Simulation summary

formula & case & functional & remark & result \\
\hline
α-cristobalite SiO2(101) with 4.9 NH2 per nm² & band of the N-C stretch of CH2 bonded to C and N (mixed with the N-C stretch of CH3 bonded to N; skeletal bend at Hf bonded to five N; 2 modes per cell) at the reacting site after the step N-H* + Hf(NEtMe)4 → N-Hf(NEtMe)3* + HNEtMe, 1.6 nm² cell & r2SCAN+rVV10 & one of several forms of this termination; the product may have lower forms & average length of the stretching bonds 1.453 angstrom; bond-parallel Cartesian force constant k$_{∥}$ between the two bonded atoms 18.6 eV/Å²; assigned motion's contribution to the vibrational band 27 % \\
monoclinic zirconium dioxide & interstitial Ni (Ni$_{i}$) diffusion, path: the lowest for long-range travel within one plane, charge 0 & HSE06 & not checked against measurements & migration barrier E$_{m}$ 1.72 eV; activation volume for migration (positive when the barrier increases with pressure) 7.6 Å^3; ∂E$_{m}$/∂ε$_{biax}$ in the (001) plane, tensile strain positive -94 meV/%; strain coefficient of the migration energy under uniaxial tension along [100] -65 meV/% \\
splitting of a free NbO$_{2}$(OH) molecule into neutral NbO(OH) and O fragments & - & r2SCAN-D4//ωB97X-D3(BJ) & not checked against measurements & bond dissociation energy at 0 K 6.85 eV \\
cubic indium(III) oxide & interstitial Mn atom, in the lowest form on its migration path & HSE06 & the supercell may bias an open shell's anisotropy; not checked against measurements & lowest of the three principal elastic dipole components, charge +2, Fermi level pinned to the VBM (positive = lattice dilation) 10.0 eV; intermediate principal double-force moment of the defect (elastic dipole, positive = expansive), charge +2, Fermi level at the top of the valence band 10.0 eV; largest principal value of the elastic dipole tensor in charge state +2 with the Fermi level at the VBM (positive for lattice expansion) 13.3 eV \\